Simulation summary

Q: What does CHGNet 0.3.0 (machine-learned potential) give for the calcium cobalt oxide Ca$_2$CoO$_3$ (Immm) (remark: without LO-TO splitting)?
A: The highest phonon wavenumber at q = 0 (without LO–TO splitting) is 486 cm^-1.

Task: estimate the r2SCAN result for Ba$_3$OS$_2$ (P$\bar{3}$m1) (uniaxial [1$\bar{1}$00] strain of +1.6%) (remark: without LO-TO splitting).
Answer: highest phonon wavenumber at q = 0 (without LO–TO splitting) 298 cm^-1

Task: estimate the PBEsol result for As$_2$CdMgP$_2$Sn$_2$ (P1) (uniaxial strain ∥ [100]: +3%, transverse dimensions constant) (remark: without LO-TO splitting).
Answer: highest phonon wavenumber at q = 0 (without LO–TO splitting) 334 cm^-1

Q: What does HSE06 give for the strontium aluminum sulfide SrAl$_2$S$_4$ (I422) (remark: without LO-TO splitting)?
A: The highest phonon wavenumber at q = 0 (without LO–TO splitting) is 520 cm^-1.

Q: What does PET-MAD-S 1.6 (machine-learned potential) give for the silver bismuth fluoride Ag$_5$BiF$_8$ (C2/m) (remark: without LO-TO splitting)?
A: The highest phonon wavenumber at q = 0 (without LO–TO splitting) is 417 cm^-1.

Q: What does PET-OMat-S (machine-learned potential) give for As$_3$BiGaIn$_3$ (R3m) (remark: without LO-TO splitting)?
A: The highest phonon wavenumber at q = 0 (without LO–TO splitting) is 229 cm^-1.

Task: estimate the r²SCAN+D3(BJ)-ATM result for KNa2ZnH5 (Immm) (-1.5% biaxial strain in the (001) plane, other dimensions held) (remark: without LO-TO splitting).
Answer: highest phonon wavenumber at q = 0 (without LO–TO splitting) 1394 cm^-1

Task: estimate the HSE06 result for the Zr-In-Al compound ZrIn$_2$Al (I4/mmm) (remark: without LO-TO splitting).
Answer: highest phonon wavenumber at q = 0 (without LO–TO splitting) 279 cm^-1

Q: What does rVV10 give for S$_2$Se$_2$TiW (R3m) (cell parameters taken from WSnS$_2$Se$_2$) (remark: without LO-TO splitting)?
A: The highest phonon wavenumber at q = 0 (without LO–TO splitting) is 361 cm^-1.

Task: estimate the r2SCAN result for Al$_2$BNP$_2$ (Cm) (remark: without LO-TO splitting).
Answer: highest phonon wavenumber at q = 0 (without LO–TO splitting) 835 cm^-1

Task: estimate the PBEsol result for Ag$_2$O$_4$SiZn (Pc) (uniaxial [001] strain of +1%) (remark: without LO-TO splitting).
Answer: highest phonon wavenumber at q = 0 (without LO–TO splitting) 899 cm^-1

Q: What does PET-OMAD-S (machine-learned potential) give for the magnesium selenide MgSe (R3m) (remark: without LO-TO splitting)?
A: The highest phonon wavenumber at q = 0 (without LO–TO splitting) is 297 cm^-1.